First-principles data

HSE06 on r2SCAN geometries run on amorphous Ga-Zn oxide (Ga:Zn = 1:5), Zn atom (bonded to 4 O; 3.88 Å from the defect) at an O vacancy (charge 0; the missing O was bonded to 1 Ga and 2 Zn; nearest metals Ga at 1.5 Å, Zn at 1.5 Å, Zn at 1.8 Å, Ga at 3.1 Å and Zn at 3.2 Å) (remark: such values missed their lab check; a learned potential made the glass) finished: quadrupole coupling C_Q of ⁶⁷Zn = 25.7 MHz
r2SCAN run on amorphous Ga-Zn oxide (Ga:Zn = 1:2), Zn atom (bonded to 4 O at 1.88 to 2.11 Å), defect-free, quenched sample 4 (remark: such values missed their lab check; a learned potential made the glass) finished: quadrupole coupling C_Q of ⁶⁷Zn = -25.6 MHz, field-gradient asymmetry η = 0.73
LAK on r2SCAN geometries run on gallium zinc oxide (amorphous, 1 Ga per 1 Zn), Zn atom (bonded to 4 O; 3.61 Å from the defect) at an O vacancy (charge 0; the missing O was bonded to 1 Ga and 3 Zn; nearest metals Zn at 1.6 Å, Ga at 1.6 Å, Zn at 1.8 Å, Ga at 3.0 Å and Zn at 3.0 Å) (remark: such values missed their lab check; a learned potential made the glass; the sign means little, as η is near 1) finished: quadrupole coupling C_Q of ⁶⁷Zn = -12.2 MHz